HSE06 run on AgMo2O13P3 (space group P21/c, #14) finished: largest absolute integrated magnetization in any Mo atomic sphere = 0.42 μB
r²SCAN+rVV10 run on YLa5Te6 (space group C2/m, #12) finished: density of states at the Fermi level = 0.66 per eV per atom
r2SCAN run on SrNi3P3 (space group Pm-3n) finished: orbital-resolved DOS at EF for Sr 4d (eV⁻¹ per Sr atom) = 0.23, orbital-resolved DOS at EF for Ni 3d (eV⁻¹ per Ni atom) = 0.66, orbital-resolved DOS at EF for P 3p (eV⁻¹ per P atom) = 0.48
r2SCAN run on GaNi6As (space group P4/mmm, #123) finished: real part ε1 of the complex permittivity for 633 nm light = -16, imaginary permittivity ε″ at 633 nm = 29